DFT results

When WMoSe$_{2}$Te$_{2}$ (P3m1) ([11$\bar{2}$0] axis strained uniaxially by -0.75%) is calculated with RPBE, the harmonic mean of the directional hole effective masses is 1.202 m_e. We ran DFT (PBEsol) on cubic Na$_{2}$WO$_{4}$ (+2.4% equibiaxial strain in (001), other strain components zero) and found that its harmonic mean of the directional hole effective masses is 4.088 m_e, its E$_{strain}$ is 6.099 meV atom⁻¹ and its average in-plane stress (tensile positive) is 2.745 GPa. When InAlO$_{3}$ (R3c) is calculated with DFT (PBEsol), the harmonic mean of the directional hole effective masses is 2.686 m_e, the shear modulus (VRH average) is 101.8 GPa, the Young's modulus E in the Hill approximation is 257.1 GPa, the C$_{11}$ is 375.9 GPa and the C$_{12}$ is 155.3 GPa. When BC8 C (-1.2% biaxial strain parallel to (110)) is calculated with DFT (PBEsol), the harmonic mean of the directional hole effective masses is 0.488 m_e, the E$_{strain}$ is 6.094 meV atom⁻¹ and the average in-plane stress (tensile positive) is -14.77 GPa. In experiments on unstrained C (diamond, Fd-3m), the hole mass is 1.1 m_e (300 K). We ran DFT (PBEsol) on CdSnGe$_{2}$O$_{7}$ (C2) and found that its harmonic mean of the directional hole effective masses is 2.452 m_e. We ran DFT (PBEsol) on GeHfO$_{4}$ (P2$_{1}$/m) ([100] axis strained uniaxially by +1.5%) (remark: doubtful: the cell may not be fully relaxed) and found that its harmonic mean of the directional hole effective masses is 3.008 m_e, its E$_{strain}$ is 0.385 meV atom⁻¹ and its uniaxial stress (+ tensile, − compressive) is 0.184 GPa. When KCaZrBiO$_{6}$ (F$\bar{4}$3m) (using the KCaZrNbO$_{6}$ cell parameters) is calculated with AM05 (remark: doubtful), the harmonic mean of the directional hole effective masses is 1.365 m_e. We ran mBJ on PbTe2O5 (P21/c) and found that its harmonic mean of the directional hole effective masses is 1.843 m_e.